First-principles data

1. sodium orthothioborate (Na3BS3) in C2/c: r²SCAN+rVV10 net magnetic moment μ 0.00 μB/atom